{"formula": "SrYAu2Zn2", "sg": "P-3m1", "xc": "r2SCAN", "density of states within about 0.2 eV of the Fermi energy [states/eV per atom]": 0.615, "intraband plasma frequency ωp (isotropic average) [eV]": 4.963, "intraband plasma frequency ωp (E ∥ ab) [eV]": 5.744, "Drude plasma energy ħω_p along the c axis [eV]": 2.813, "(ρλ)_avg over directions [10⁻¹⁶ Ω m²]": 13.43, "ab-plane ρ × λ [10⁻¹⁶ Ω m²]": 10.47}
{"formula": "Mo5W", "sg": "P4/mmm", "xc": "HSE06", "remark": "doubtful", "density of states within about 0.2 eV of the Fermi energy [states/eV per atom]": 0.442}
{"formula": "CaPt2GaSi", "sg": "I4mm", "xc": "AM05", "density of states within about 0.2 eV of the Fermi energy [states/eV per atom]": 0.494}
{"formula": "Zr3Ti3Ge2As", "sg": "P-62m", "xc": "HSE06", "density of states within about 0.2 eV of the Fermi energy [states/eV per atom]": 0.244}
{"formula": "L12 NbRu3", "case": "+1% uniaxial strain along [001]", "xc": "LDA", "density of states within about 0.2 eV of the Fermi energy [states/eV per atom]": 1.048, "mean Fermi velocity ⟨vF⟩ [10⁵ m/s]": 5.058, "strain energy per atom [meV per atom]": 1.143, "uniaxial stress (+ tensile, − compressive) [GPa]": 2.639}
{"formula": "Lu2RuAgC", "sg": "P4/mmm", "case": "on the lattice of La2RuAgC", "xc": "vdW-DF2", "density of states within about 0.2 eV of the Fermi energy [states/eV per atom]": 0.585}
{"formula": "MgLaCu2", "sg": "R-3m", "xc": "r2SCAN", "density of states within about 0.2 eV of the Fermi energy [states/eV per atom]": 0.691, "mean Fermi velocity ⟨vF⟩ [10⁵ m/s]": 4.770, "intraband plasma frequency ωp (isotropic average) [eV]": 4.931, "intraband plasma frequency ωp (E ∥ ab) [eV]": 5.591, "(ρλ)_avg over directions [10⁻¹⁶ Ω m²]": 11.69, "ab-plane ρ × λ [10⁻¹⁶ Ω m²]": 9.294}
{"formula": "LaSc2NO2", "sg": "P-3m1", "xc": "HSE06", "density of states within about 0.2 eV of the Fermi energy [states/eV per atom]": 0.129, "VRH shear modulus G [GPa]": 128.2, "E_Hill [GPa]": 307.4, "elastic constant C11 [GPa]": 357.1, "elastic constant C12 [GPa]": 76.23, "elastic constant C13 [GPa]": 91.49}